DFT results

| formula | space group | system | theory | remark | result |
|---|---|---|---|---|---|
| V<sub>2</sub>O | P-3m1 | - | r²SCAN | - | average volume per atom 10 Å^3/atom |
| Pb<sub>2</sub>ZrO<sub>2</sub>Se<sub>2</sub> | I4/mmm | ε_[110] = +1%, uniaxial | LDA | - | calculated direct gap E<sub>g</sub>,dir 1.591 eV |
| NaPbLaBr<sub>6</sub> | P3 | - | HSE03 | - | calculated bandgap 4.1 eV |
| ordered Sc<sub>0.6</sub>Ga<sub>0.4</sub>N | I-4m2 | - | r²SCAN | - | ρ 4.314 g/cm³; mean nearest-neighbor separation 2.039 Å; lattice constant a 3.340 Å; cell length c 23.75 Å; average nearest-neighbor distance at the 4-coordinate Sc site 2.095 Å |
| LaPtAu<sub>2</sub> | C2/c | - | HSE | - | calculated bandgap 0.0 eV |
| HfTa4 | Fmmm | - | SevenNet-0 (machine-learned potential) | - | average volume per atom 19 Å^3/atom |
| B<sub>6</sub>NP<sub>5</sub> | Pmm2 | - | PET-OMat-S (machine-learned potential) | - | average volume per atom 11 Å^3/atom |
| CdZn<sub>4</sub>S<sub>2</sub>Te<sub>3</sub> | Cm | - | LAK | doubtful: it includes the strain energy of another functional's geometry | ΔH<sub>f</sub> -0.7 eV atom⁻¹ |
| LiS | P6<sub>3</sub>/mmc | (0001) in-plane biaxial strain of +1.5% | MN15 | - | calculated direct gap E<sub>g</sub>,dir 4.549 eV |
| Sc<sub>3</sub>Fe<sub>2</sub>Ru<sub>6</sub>Ni | R-3m | fixed Sc<sub>3</sub>Fe<sub>2</sub>Co<sub>6</sub>Ni cell | PBEsol+DMFT | - | calculated bandgap 0.0 eV |
| CoGaAl | P4<sub>2</sub>/mmc | ε_[001] = +1%, uniaxial | r²SCAN | - | mean transverse strain ε<sub>trans</sub> -0.232 % |
| Ni<sub>4</sub>Cu<sub>3</sub> | I4/mmm | - | r²SCAN | doubtful | frequency of the lowest Γ-point optical mode (negative values denote imaginary frequencies) 125.4 cm-1 |
| ErZrBi | P4/nmm | at p = 6 GPa | MGGAC | doubtful | density of electronic states g(E) within roughly 0.2 eV on either side of the Fermi level 2.151 states/eV per atom |
| TaCo<sub>6</sub>Ge<sub>5</sub> | Cmmm | - | PET-OMat-S (machine-learned potential) | without LO-TO splitting | top zone-centre optical mode 218 cm-1 |
| Ta3Nb4Ir6 | R-3m | - | optB86b-vdW | - | calculated bandgap 0.0 eV |
| Sr2MgCd3 | Cm | - | GGA-PBEsol | - | bulk modulus K 34 GPa |